Computed values

According to r²SCAN, a Zn atom (bonded to 3 O; to 4 O without the defect; 2.34 Å from the defect) at an O vacancy holding one H (charge +1; as H on metal; the missing O was bonded to 1 In, 1 Ga and 1 Zn; nearest metals Ga at 1.5 Å, Zn at 2.4 Å, In at 3.3 Å, Zn at 3.4 Å and Zn at 3.4 Å) in low-density amorphous structure of InGaZnO₄ at 5.24 grams per cubic centimetre (remark: such values missed their lab check; a learned potential made the glass) has a C_Q (e²qQ/h) of ⁶⁷Zn of 50.7 MHz and an EFG asymmetry parameter η of 0.20.